DFT results

At the rVV10 level, Hf2SSe3 in P21/m (remark: without LO-TO splitting) shows a highest-frequency Γ mode without LO–TO splitting of 281 cm-1.

According to r²SCAN+SOC, As$_6$Os$_5$Ru$_4$ in No. 146 has a N(E) within ~0.4 eV of E$_F$ of 0.683 states/eV per atom.

According to r²SCAN, Se substituting for Te in PdTe in R-3m (1 in 14) has a N(E) within ~0.4 eV of E$_F$ of 0.492 states/eV per atom.

At the PET-OMat-S+D3(BJ) (machine-learned potential) level, the neutral In vacancy (site 1 of 2) in indium(III) sulfide in No. 70 (40-atom cell, S-rich) shows an E$_{form}$ of 3.4 eV.

At the MACE-MPA-0 (machine-learned potential) level, Al$_3$CrLa$_2$(10-10) in No. 194 (9.9 Å film) shows a γ$_{surf}$ of 0.8 J/m².

At the rMS-RPBEl level, PdPtSe$_4$ in No. 14 (remark: doubtful: the cell and its end members may not have kept one structure) shows an energy of mixing ΔE$_{mix}$ (reference states: PdSe$_2$ and PtSe$_2$, both in space group Pbca) of 6.397 meV per atom.

At the r²SCAN+rVV10 level, a Ti-for-Mg substitution (site 1 of 3) in wadsleyite (magnesium orthosilicate) (1 in 8) shows a calculated largest energy gap near the Fermi level of 3.899 eV and a calculated HOMO-LUMO gap of 0.696 eV. In the lab, undoped Mg2SiO4 (forsterite, Pnma) shows a band gap of 8.7 eV (300 K, normal-incidence specular reflectance).

According to r²SCAN+rVV10, the (010) surface of Zn5S2SeTe2 in Cm (8.1 Å film) has an ionization energy of 5.9 eV.

At the AM05 level, Hf$_2$Ir$_9$Nb in No. 164 shows a cell volume per atom of 15 Å³/atom.

According to GGA-PBEsol, a thin (10-11)-oriented layer of Nb$_6$Ni$_7$ (about 8 Å thick, with Ti for the outermost Nb) has a work function φ of 4.2 eV.

According to optB88-vdW, Sc4RuPd3 in P4/mmm has a N(E) within ~0.4 eV of E$_F$ of 0.565 states/eV per atom.

At the PET-MAD-S 1.6 (machine-learned potential) level, CaN$_8$Na$_3$Ta$_4$ in No. 166 shows a C$_{44}$ of 79.96 GPa, a maximum phonon frequency at Γ (simulation cell) of 685.9 cm-1, an energy of mixing ΔE$_{mix}$ (reference states: CaTaN$_2$ and NaTaN$_2$, both in space group R-3m) of -10.93 meV per atom, a ν (Hill average) of 0.214, a longitudinal wave speed c$_L$ in a polycrystal of 6.223 km s⁻¹ and a v$_t$ (polycrystal) of 3.752 km s⁻¹.